[DFT-PBEsol] MgIr2In in P4/mmm: phonon-limited resistivity at 300 K = 3.6 μΩ cm
[DFT-PBEsol] Al2Se5 in I4/m: volume = 23.6 Å³/atom
[DFT-r2SCAN] LuScN2 in C2/m (remark: without LO-TO splitting): top optical phonon = 655 cm-1
[DFT-HSE06] SrV2O6 in C2/m: computed smallest direct gap = 4.152 eV